First-principles data

clean Ti(0001), ordered monolayer of the phosphonic acid C18H39O3P (R-PO(OH)2 → RPO3H* + ½ H2, R = octadecyl); r²SCAN+rVV10 on rev-vdW-DF2 geometries (remark: not checked against measurements; r2SCAN+rVV10's magnetism here may be an artefact; a small difference, which magnifies errors; at one density or more, a packing that reacted further is lower, so the layer may not last; at one density or more, without spin, though the layer may be magnetic; at one density or more, a packing with broken molecules is lower, so the layer may not last); reaction energy per additional molecule as coverage goes from 3.37 to 3.85 nm⁻² (negative if favourable): -3.6 eV
clean Al(111), ordered monolayer of the alcohol C12H26O (R-OH → RO* + ½ H2, R = dodecyl); rev-vdW-DF2 (remark: not checked against measurements; a thicker slab binds a little more weakly; a small difference, which magnifies errors); reaction energy per additional molecule as coverage goes from 3.63 to 4.15 nm⁻² (negative if favourable): -2.6 eV; reaction energy per additional molecule as coverage goes from 4.15 to 4.84 nm⁻² (negative if favourable): -1.2 eV
clean Ag(111), ordered monolayer of the sulfonic acid C18H38O3S (R-SO3H → RSO3* + ½ H2, R = octadecyl); optB88-vdW on rev-vdW-DF2 geometries (remark: not checked against measurements; a small difference, which magnifies errors); reaction energy per additional molecule as coverage goes from 3.47 to 3.97 nm⁻² (negative if favourable): -2.7 eV; reaction energy per additional molecule as coverage goes from 3.97 to 4.63 nm⁻² (negative if favourable): -3.6 eV